Calculations on Mg4MnCd3S4Te4 [Cm] (+1.5% uniaxial strain along [010]) with LAK yield a maximum site-projected spin moment of 4.427 μB. With DFT (r2SCAN), we obtain for FeMg6Ge2 [P-62m] (-4.5% biaxial strain in the (11-20) plane) a net magnetization of 0.2 Bohr magnetons per atom.